Simulation summary

r²SCAN predicts that BNPdSr (space group P4/nmm, tetragonal) has an electric field gradient (EFG) V_zz at strontium nuclei of -0.51 ×10²¹ V/m², an asymmetry parameter of the electric field gradient at Sr of 0.00, an absolute value of the nuclear quadrupole coupling constant of strontium of 3.78 MHz, a highest-frequency Sr NQR line of 0.630 MHz, an electric field gradient (EFG) V_zz at boron nuclei of -2.79 ×10²¹ V/m² and an asymmetry parameter of the electric field gradient at B of 0.00.